Calculated properties

## AgFr2AsCl6 [Fm-3m], biaxially strained by +1.2% in the (001) plane
DFT-PBEsol results
strain-induced change in total energy: 1.145 meV atom⁻¹
⟨σ∥⟩ (tension positive): 0.525 GPa

## Ti8Mo2NiPt [I4/mmm], -0.75% biaxial strain in the (100) plane
PET-OMAD-S (machine-learned potential) results
volume per atom: 15.1 Å^3/atom

## VTiSi [P4/nmm]
DFT (LDA) results
average DOS within approximately ±0.2 eV of the Fermi level: 0.498 states/eV per atom

## Cu2Te2S [C2/m], +3% (001) biaxial strain, out-of-plane dimension fixed
DFT-r2SCAN results
lowest q = 0 optical phonon frequency ν_opt (minus sign if imaginary): 45.36 cm-1

## ordered Cs1.5Rb0.5S [P-4m2]
optPBE-vdW results
remark: without LO-TO splitting
highest optical phonon frequency at Γ: 172 cm-1

## AlGa2P2As [P-3m1]
DFT-PBEsol results
elastic tensor component C33: 138.1 GPa
elastic tensor component C44: 43.76 GPa
polycrystalline Poisson's ratio ν (Hill average): 0.324
longitudinal sound speed in the polycrystalline material: 5.429 km/s
aggregate shear-wave velocity VS: 2.770 km/s
θD from the mean sound velocity: 359.0 K

## Si5C3Ge2 [I-4m2], +1.6% (001) biaxial strain, out-of-plane dimension fixed
DFT-PBEsol results
lowest q = 0 optical phonon frequency ν_opt (minus sign if imaginary): 75.31 cm-1

## SnIn3Ag2 [Fmm2]
DFT-PBEsol results
remark: doubtful
E_mix (ref. AgIn2 and AgSn2, both I4/mcm): -14.43 meV atom⁻¹